{"formula": "InGa4Al2As7", "sg": "R3m", "xc": "PBEsol", "remark": "without LO-TO splitting", "top zone-centre optical mode [cm^-1]": 375}
{"formula": "orthorhombic Cr4N", "sg": "Cmmm", "case": "at 7.5 GPa", "xc": "HSE06", "remark": "without LO-TO splitting", "top zone-centre optical mode [cm^-1]": 643}
{"formula": "rhombohedral Al2CaS4", "sg": "R-3m", "case": "+1.5% shear strain between [1-100] and [0001]", "xc": "vdW-DF3-opt2", "remark": "without LO-TO splitting", "top zone-centre optical mode [cm^-1]": 575}
{"formula": "PtZrSe3Te", "sg": "P3m1", "xc": "rVV10", "remark": "without LO-TO splitting", "top zone-centre optical mode [cm^-1]": 232}